At the r²SCAN on HSE06 geometries level, the N(i)-Nb(Hf) complex in monoclinic HfO2 (charge -1, spin 1/2, about C1 symmetry, nucleus: Hf with 7 O at 2.05 to 2.24 Å, 4.09 Å from the atom with the most spin) (remark: this charge is never the stable one) shows a spin density integrated over the atom's Voronoi cell of 0.004 electrons.
At the PBEsol on HSE06 geometries level, Pt on Si's site in 4H-SiC (P63mc) (4H polytype, charge +1, spin 1/2, on the hexagonal site of Si, about Cs symmetry, nucleus: Si with 4 C at 1.87 to 1.90 Å, 3.14 Å from the atom with the most spin) shows a spin density integrated over the atom's Voronoi cell of 0.016 electrons.